First-principles data

| Formula | System | Functional | Remark | Core-level N 1s binding-energy shift (relative to N bonded to 2 C and Ta in gaseous Ta(NMe2)5, a mean over 5 such atoms) [eV] |
|---|---|---|---|---|
| α-cristobalite SiO2(101) surface with 4.9 single silanol groups per nm² | N atom (in C6H20N4Ta; bonded to 2 C and Ta; accepting an H bond from O) of the adsorbed product of the step O-Ta(NMe2)4* + NH3 → O-Ta(NH2)(NMe2)3* + HNMe2 (earlier: Ta(NMe2)5 binds at O-H and loses NMe2 as HNMe2), surface coverage 0.61 nm⁻² | HSE06 ΔSCF on r²SCAN+rVV10 geometries | not checked against measurements; the product may have lower forms | 1.29 |